DFT results

We ran DFT-PBE on MgSiNi3 in Pm-3m and found that its cell volume per atom is 15 Å³/atom.

When Sr2HfRuO6 in I4/m (uniaxial strain ε = +1.6% along [100]) is calculated with RPBE, the cell volume per atom is 14 Å³/atom.

When Pb2FeNbO6 in Fm-3m (magnetic moments reversed on every other (001) plane) is calculated with DFT-PBEsol, the cell volume per atom is 12 Å³/atom.

When TaV2MoSe6 in R3 (under biaxial strain of +1.5% in the (0001) plane) is calculated with DFT-PBE (remark: doubtful), the cell volume per atom is 21 Å³/atom.

When SrAg2Zn2 in I4/mmm is calculated with PET-OMAD-S (machine-learned potential), the cell volume per atom is 21 Å³/atom.

When La2CdO4 in I4/mmm (under 4 GPa) is calculated with DFT-PBEsol, the cell volume per atom is 15 Å³/atom.

We ran DFT-PBEsol on LaHfNO2 in Imma and found that its cell volume per atom is 14 Å³/atom.

When Nb2CN in Pmm2 (under biaxial strain of +2% in the (100) plane) is calculated with SevenNet-l3i5 (machine-learned potential), the cell volume per atom is 12 Å³/atom.

When Li4MgZnSiGeO8 in Pm (at 4.5 GPa) is calculated with rigid-ion Morse (force field), the cell volume per atom is 10 Å³/atom.

When TaW6 in Fmmm (under biaxial strain of -1% in the (010) plane) is calculated with EAM (force field), the cell volume per atom is 16 Å³/atom.

We ran PET-OMat-S (machine-learned potential) on ScHfIr4 in F-43m and found that its cell volume per atom is 17 Å³/atom.

When PbSrTi2O6 in Fm-3m (uniaxial strain ε = +2% along [001]) is calculated with PET-MAD-S 1.6+D3(BJ) (machine-learned potential), the cell volume per atom is 12 Å³/atom.